DFT-HSE06 predicts that Re on S's site in free-standing monolayer 2H-MoS2 (remark: a charge is only barely stable) has a thermodynamically stable charge state with the Fermi level at mid-gap of 0.00 e, a most positive stable charge state of 1 e and a lower end of the range of stable charges of 0.00 e.